Computed values

1. 3C-SiC crystal (F-43m) with 1.5×10²¹ germanium atoms per cubic centimeter incorporated on 3.12% of its carbon sites, without spin-orbit coupling, periodic arrangement of neutral dopant atoms, undoped bulk r2SCAN cell dimensions: r2SCAN meta-GGA (remark: not checked against measurements; the valence band edge is ill-defined) calculated mean energy of the in-gap dopant band (VBM = 0) 0.31 eV, calculated E_min − E_VBM for the impurity band in the gap 0.14 eV, calculated energy above the VBM of the top of the impurity band in the bandgap 0.50 eV, occupied fraction of the impurity-derived gap states 100 %, projection of the in-gap impurity band onto the Ge atom 24 %, contribution from the neighbours of Ge to the impurity band in the band gap 17 %
2. R3m InGaZnO₄ with 25% of the In atoms replaced by Sb (3.1×10²¹ cm⁻³), gallium and zinc occupying different crystal layers, neutral dopant superlattice, r2SCAN cell parameters of the undoped host, SOC excluded: LAK on r²SCAN geometries (remark: not checked against measurements) calculated mean energy of the in-gap dopant band (VBM = 0) 1.66 eV, calculated E_min − E_VBM for the impurity band in the gap 0.77 eV, calculated energy above the VBM of the top of the impurity band in the bandgap 1.94 eV, occupied fraction of the impurity-derived gap states 100 %, projection of the in-gap impurity band onto the Sb atom 33 %, contribution from the neighbours of Sb to the impurity band in the band gap 55 %
3. heavily tellurium-doped 4H-SiC (P6_3mc) with 0.781% silicon-site substitution (3.8×10²⁰ cm⁻³), periodic supercell, dopant charge state q = 0, h site next to 4 C, undoped r2SCAN cell parameters, site point group 3m, SOC not included: LAK on r²SCAN geometries (remark: not checked against measurements; another form is close in energy, and other methods may prefer it) calculated mean energy of the in-gap dopant band (VBM = 0) 2.02 eV, calculated E_min − E_VBM for the impurity band in the gap 1.80 eV, calculated energy above the VBM of the top of the impurity band in the bandgap 2.13 eV, occupied fraction of the impurity-derived gap states 100 %, projection of the in-gap impurity band onto the Te atom 34 %, contribution from the neighbours of Te to the impurity band in the band gap 32 %
4. F-43m phase of GaAs with O-for-As substitution at 6.25% of the As positions (doping level 1.4×10²¹ cm⁻³), without spin-orbit coupling, periodic arrangement of neutral dopant atoms, undoped bulk r2SCAN cell dimensions: LAK on r²SCAN geometries (remark: not checked against measurements; its carriers are neither clearly free nor bound) calculated mean energy of the in-gap dopant band (VBM = 0) 1.16 eV, calculated E_min − E_VBM for the impurity band in the gap 0.27 eV, calculated energy above the VBM of the top of the impurity band in the bandgap 1.37 eV, occupied fraction of the impurity-derived gap states 50 %, projection of the in-gap impurity band onto the O atom 8 %, contribution from the neighbours of O to the impurity band in the band gap 37 %
5. ZnO (P63mc) with Ta on 2.08% of the Zn sites (8.8×10²⁰ cm⁻³), periodic array of neutral dopants, at the undoped r2SCAN lattice, site symmetry 3m, no spin-orbit coupling: LAK on r²SCAN geometries (remark: not checked against measurements) calculated mean energy of the in-gap dopant band (VBM = 0) 1.30 eV, calculated E_min − E_VBM for the impurity band in the gap 0.95 eV, calculated energy above the VBM of the top of the impurity band in the bandgap 1.39 eV, occupied fraction of the impurity-derived gap states 100 %, projection of the in-gap impurity band onto the Ta atom 3 %, contribution from the neighbours of Ta to the impurity band in the band gap 2 %
6. 4H-SiC (P63mc) with Sn on 0.781% of the C sites (3.8×10²⁰ cm⁻³), periodic array of neutral dopants, site beside 4 Si (hexagonal), at the undoped r2SCAN lattice, site symmetry 3m, no spin-orbit coupling: r2SCAN meta-GGA (remark: not checked against measurements; another form is close in energy, and other methods may prefer it) calculated mean energy of the in-gap dopant band (VBM = 0) 0.71 eV, calculated E_min − E_VBM for the impurity band in the gap 0.51 eV, calculated energy above the VBM of the top of the impurity band in the bandgap 1.03 eV, occupied fraction of the impurity-derived gap states 100 %, projection of the in-gap impurity band onto the Sn atom 32 %, contribution from the neighbours of Sn to the impurity band in the band gap 20 %
7. N-doped Ge (Fd-3m, 3.4×10²⁰ cm⁻³, 0.781 at.% substitutional N), neutral dopants in a periodic supercell, undoped r2SCAN lattice parameters, without SOC, CBM taken at L: LAK on r²SCAN geometries (remark: not checked against measurements) calculated mean energy of the in-gap dopant band (VBM = 0) 0.35 eV, calculated E_min − E_VBM for the impurity band in the gap 0.00 eV, calculated energy above the VBM of the top of the impurity band in the bandgap 0.51 eV, occupied fraction of the impurity-derived gap states 50 %, projection of the in-gap impurity band onto the N atom 11 %, contribution from the neighbours of N to the impurity band in the band gap 29 %
8. hexagonal ZnO (P63mc) with Ge substituting for 6.25% of the Zn atoms (2.6×10²¹ cm⁻³), without spin-orbit coupling, periodic arrangement of neutral dopant atoms, undoped bulk r2SCAN cell dimensions: r2SCAN meta-GGA (remark: not checked against measurements) calculated mean energy of the in-gap dopant band (VBM = 0) 0.79 eV, calculated E_min − E_VBM for the impurity band in the gap 0.13 eV, calculated energy above the VBM of the top of the impurity band in the bandgap 0.99 eV, occupied fraction of the impurity-derived gap states 100 %, projection of the in-gap impurity band onto the Ge atom 23 %, contribution from the neighbours of Ge to the impurity band in the band gap 51 %